Compound & Symmetry & Case & Method & Remark & Calculated minimum direct band gap [eV] & observed \\
\hline
In$_{2}$B$_{3}$N$_{5}$ & Fmm2, #42 & - & vdW-DF-cx & - & 2.481 & - \\
TiSi$_{3}$O$_{8}$ & R-3m, #166 & - & DFT (LDA) & - & 4.277 & - \\
CaSnF4 & P4/nmm & on the lattice of CaPbF4 & HSE06@PBE & - & 4.514 & - \\
tetragonal strontium carbide & I4/mmm, #139 & - & DFT (PBEsol) & - & 2.260 & - \\
ordered NaBiS$_{1.5}$Se$_{0.5}$ & Imm2, #44 & - & DFT (LDA) & doubtful: the k-points may have missed a band edge, or a crossing of bands & 0.610 & - \\
BiSbTe$_{3}$ & - & atomically thin sheet, +0.75% uniaxial strain in its plane, at right angles to a shortest lattice vector & TPSS & - & 1.053 & - \\
GeSnO2 & Pma2 & - & DFT (PBEsol) & - & 2.132 & - \\
SrMgSeTe & R3m, #160 & - & PBE0@PBE & - & 3.188 & - \\
Al$_{3}$AsSb$_{2}$ & P3m1, #156 & - & HSE06@PBE & - & 0.746 & - \\
aluminum antimonide & - & - & PBE0 & - & 2.990 & smallest direct gap = 2.22 eV (300 K, optical) \\
La3Y3TaNbO14 & P1 & +1.6% biaxial strain in the (001) plane, other dimensions held & SCAN & - & 3.868 & - \\
ordered Hf$_{0.5}$Zr$_{0.5}$O$_{2}$ & P-4m2, #115 & - & LDA+U & - & 4.314 & - \\
W4S3Se5 & P3m1 & +2% biaxial strain in the (0001) plane, other dimensions held & DFT (LDA) & - & 1.082 & - \\
Mo4Se7S & - & sheet & MS2 & - & 1.577 & - \\
lanthanum lutetium oxide & P2$_{1}$/m, #11 & - & DFT (r2SCAN) & - & 4.586 & LaLuO3 (perovskite, Pnma): optical gap = 5.6 eV \\
ordered W$_{0.5}$Mo$_{0.5}$Te$_{2}$ & P-6m2, #187 & - & DFT (PBE) & - & 0.899 & - \\
lithium metathioborate & P3m1, #156 & +1% uniaxial strain along [0001] & GW (G0W0@PBE) & - & 2.525 & - \\
Ta$_{3}$SbO$_{10}$ & Pm, #6 & - & PBE0@PBE & - & 4.696 & - \\
Na$_{6}$SbBi & P-6m2, #187 & - & DFT (LDA) & doubtful: the gap is so narrow that the bands may be crossed or inverted & 0.144 & - \\
indium phosphate & Pnma, #62 & -2.4% uniaxial strain along [010] & SCAN & - & 3.873 & - \\
CdI2-type magnesium iodide & - & +2.4% biaxial strain in the (0001) plane, other dimensions held & HSE06@PBE & - & 4.438 & - \\
HfZr2TiO8 & Amm2 & - & SCAN & - & 3.256 & - \\
CaPbZrTiO$_{6}$ & Pm, #6 & +1% biaxial strain in the (010) plane & DFT (PBEsol) & - & 2.966 & - \\
ordered AlP$_{0.2}$As$_{0.6}$Sb$_{0.2}$ & Imm2, #44 & +2.4% biaxial strain in the (001) plane, other dimensions held & TPSS & - & 1.196 & - \\